Within PBEsol, trigonal YAl2SiGe (P-3m1, trigonal) (superlattice with a 2 + 2 repeat) is found to have a density of 4.052 g/cm³, a mean distance to the nearest neighbour of 2.593 Å, a lattice constant a of 4.205 Å, a lattice constant c of 13.04 Å, a mean distance from Ge to its 4 nearest neighbours of 2.532 Å and a mean distance from Si to its 4 nearest neighbours of 2.499 Å.
orthorhombic Cd2ZnSe2Te (Imm2, orthorhombic) was studied in Stillinger-Weber (force field), where its bulk modulus equals 55 GPa.
rhombohedral La2CF (R-3m, rhombohedral) was studied in PBEsol, where its volume equals 19.0 Å³ per atom.
Within PBE, tetragonal Mg2Zn2SSe2Te (P-421m, tetragonal) (superlattice with a 2 + 2 repeat) is found to have an energy of formation of -0.91 eV per atom.
Within PBE+D3, a two-dimensional crystal of InGaS2 (180°-twisted bilayer, S-on-S stacking) is found to have a binding energy of the two layers of 0.179 J/m².
Within PBEsol, orthorhombic HfNbVTiSi8 (Amm2, orthorhombic) (superlattice with a 2 + 2 repeat) is found to have a volume of 14.3 Å³ per atom.
Within PBEsol, orthorhombic MnCrN2F2 (Cmmm, orthorhombic) (superlattice with a 1 + 1 repeat) is found to have a volume of 11.1 Å³ per atom.
Pb2Sn2TeSSe2 (P4/mmm) (3 + 3 superlattice) was studied in PET-OMat-S (machine-learned potential), where its energy of formation equals -0.43 eV per atom.
Within PBE, monoclinic Hf3ZrSi2N2 (Pm, monoclinic) is found to have an energy of formation of -1.15 eV per atom.
Within PET-OMAD-S (machine-learned potential), Lu2Au2SnGe (P3m1) (1 + 1 superlattice) is found to have a shear modulus (Hill average) of 37.91 GPa, a Young's modulus (Hill average) of 99.84 GPa, a highest zone-centre vibration of the computed cell of 171.4 cm⁻¹, a Poisson's ratio (Hill average) of 0.317, a longitudinal speed of sound in a polycrystal of 3.374 km/s and a transverse speed of sound in a polycrystal of 1.747 km/s.
Within PW91, Ca4AsPO (I4mm) (1 + 1 superlattice) is found to have a mean electron mass of 0.27 electron masses.
Within HSE06@PBE, a two-dimensional crystal of InS (bilayer, 0° twist, S atop S) is found to have an electron affinity of 4.37 eV.
Within MACE-MPA-0 (machine-learned potential), tetragonal Ba2CuO2Te (P4/mmm, tetragonal) is found to have a volume of 22.3 Å³ per atom.
A two-dimensional crystal of WS2 was studied in optB88-vdW, where its ionization potential equals 5.96 eV.
Within HSE06, a two-dimensional crystal of Sb2Se2Te (180°-twisted bilayer, Se-on-Se stacking) is found to have an electron affinity of 4.59 eV.
monoclinic Zn3Cd3S2Se2Te2 (Pc, monoclinic) (superlattice with a 2 + 2 repeat) was studied in vdW-DF-cx, where its mean electron mass equals 0.09 electron masses.